DFT results

At the detailed balance with unit sticking on optB88-vdW//rev-vdW-DF2 level, Co(EtCp)2 adsorbed on Co(0001) (remark: the same calculation in rev-vdW-DF2 missed its lab check on binding energies) shows a log10 k_des (s⁻¹) at 200 °C of 0.3, a log10 k_des (s⁻¹) at 300 °C of 3.6 and a log10 k_des (s⁻¹) at 400 °C of 5.9.
According to ωB97M-V//ωB97X-D3(BJ), the gas-phase dissociative electron attachment e⁻ + CF2=CH → CF2 + CH⁻ (parent molecule: 2,2-difluorovinyl radical) (remark: not checked against measurements) has a thermochemical onset at 0 K of 3.58 eV.
At the a collision-limit estimate on r2SCAN-D4//PBE0-D3(BJ) level, the gas-phase reaction In(dmamp) → In + dmamp (dmamp: 1-dimethylamino-2-methyl-2-propoxo) (remark: not checked against measurements; spin-orbit coupling is treated only roughly) shows a log10 of the upper limit to the high-pressure-limit rate constant (s⁻¹) at 200 °C of -20.2, a log10 of the upper limit to the high-pressure-limit rate constant (s⁻¹) at 300 °C of -13.7 and a log10 of the upper limit to the high-pressure-limit rate constant (s⁻¹) at 400 °C of -9.1.
At the r2SCAN+rVV10//rev-vdW-DF2 level, RuCp2 adsorbed on Ru(0001) precovered with 10.1 O per nm² (1.59 nm² of surface per periodic cell) (remark: the same calculation in rev-vdW-DF2 missed its lab check on clean surfaces; includes a transfer of charge that depends on the cell, and is probably overstated) shows an adsorption energy (negative values indicate binding) of -0.96 eV.
According to RPBE//rev-vdW-DF2, AlH(CH3)2Br* → AlH(CH3)2* + Br* on the Al-terminated Al3Ti(110) surface (remark: this method puts whole depositions too far uphill) has a ΔE_rxn (species adsorbed separately) of -0.13 eV.
At the r2SCAN+rVV10 level, the ligand transfer O* + COCl2 → O-COCl* + Cl*, which hands Cl to a top Mo atom (originally bonded to 6 O) on clean α-MoO3(010) (simulation cell with a 1.29 nm² cross-section parallel to the surface) (remark: the slab may be too thin) shows a chlorine-molybdenum distance in the transition-state geometry, for the bond that forms of 2.81 Å, a carbon-oxygen distance in the transition-state geometry, for the bond that forms of 1.73 Å, a carbon-chlorine distance in the transition-state geometry, for the bond that breaks of 2.15 Å and a ν_imag of the transition state (lower bound) of 393 cm^-1.
At the r2SCAN level, the Vac_Zn–H_i pair in wurtzite zinc monoxide (charge -1, atom: O with 1 H at 0.98 Å and 3 Zn at 2.03 to 2.04 Å, 1.0 Å from the defect) shows an O Bader charge q (ground state) of -1.31 e and a defect-induced change in the Bader charge on oxygen of -0.04 e.
At the HSE06 level, La3Pt4 (R-3, No. 148) (after r2SCAN structural relaxation) shows a vF (Fermi-surface average) of 4.33 ×10⁵ m/s.
At the LAK + Landauer transport level, the asymmetric 88° grain boundary (9 2 -1)/(-4 3 -19) in C11b MoSi2 (remark: the same calculation in r2SCAN missed its lab check on pure metals' clean boundaries; a form of nearly equal energy has another resistance; sensitive to the cell, as the crystal has few channels) shows a specific resistance (resistance × area) of 28.8 fΩ m², a mean reflection coefficient for electrons arriving from the (9 2 -1) grain of 74.1 %, a mean reflection coefficient for electrons arriving from the (-4 3 -19) grain of 78.0 % and an area-normalized Landauer conductance of 0.02638 ×10¹⁵ S/m².
Experimentally, SrPd2 (Fd-3m) has a = 7.8 Å (Cu2Mg type (C15), X-ray diffraction). At the r2SCAN level, C15 SrPd2 shows an a of 7.857 Å.
At the transition-state theory on r2SCAN+rVV10 level, the reaction O-[C5H13O2Si]* + Hf(NEtMe)4 → O-Hf(NEtMe)3* + [C5H13O2Si]NEtMe (Hf(NEtMe)4 = tetrakis(ethylmethylamido)hafnium) at a full inhibitor layer of trimethoxy(propyl)silane (bound by Si(nPr)(OMe)3 + H* → SiC5H13O2* + CH4O; 2.8 per nm²), less one molecule per cell, on a-SiO2 with an OH site density of 4.1 sites/nm² (10 Pa gas pressure, 1.45 nm² cell) (remark: not checked against measurements; crowded by its periodic images; one patch of a glass that a learned potential made; the slab has a lower form; with estimated vibrations) shows a log10(r_net / s⁻¹) per site at 150 °C, competing reactions neglected of -22.6, a log10(r_net / s⁻¹) per site at 250 °C, competing reactions neglected of -19.8 and a log10(r_net / s⁻¹) per site at 350 °C, competing reactions neglected of -17.8.
According to r2SCAN, Si-site Cl at the commensurate tetragonal WSi2(110)/TiN(111) heterointerface, N-terminated on the TiN side (site of lowest segregation energy, one solute atom per 0.71 nm², near-coincidence match of 4:9 surface cells, in-plane rotation 0.2°, misfit accommodated by straining TiN 1.2% and 0.4%) (remark: an idealized interface, with no sites tried inside the TiN) has a closest Cl-W separation at the solute atom of 2.55 Å, a closest Cl-Si separation at the solute atom of 2.57 Å, a closest Cl-N separation at the solute atom of 2.93 Å, a Q_Bader(Cl solute) of -0.59 e and a Voronoi cell volume of the Cl solute of 19.3 Å3.